DFT results

HSE06 run on BaLaCuS2Se [Cmcm, no. 63], Cl-on-Se substitution, site fraction 1/6 finished: theoretical max. energy gap near E_F = 2.099 eV, theoretical gap between the highest occupied and lowest unoccupied levels = 0.000 eV